Computed values

compound & system & method & remark & interatomic distance from the attacked B center to the leaving-group N [Å] & distance from the molecule-derived Br to the attacked B site [Å] & distance between the attacking molecule's bromine and the transferring hydrogen [Å] & distance of the transferred hydrogen atom from the leaving nitrogen atom [Å] \\
\hline
amorphous sp² network of BN & reaction B-N + HBr → B-Br + H-N of one molecule with one B-N bond, for one 1.48 Å B–N linkage taken as typical, its target B having 3 bonds to N and its leaving N bridging 3 B at 105° and 108° to the linkage, with the molecule at the site before reaction & r2SCAN+rVV10 & the glass is a bond-switching model & 1.48 & 3.77 & 1.45 & 4.53 \\